[r²SCAN] tetragonal MnCoRh2Al4 (I4mm, tetragonal) (remark: doubtful: it includes the strain energy of another functional's geometry): energy of mixing from MnCo3Al4 and MnRh3Al4 in the P4/mmm structure = 11.50 meV/atom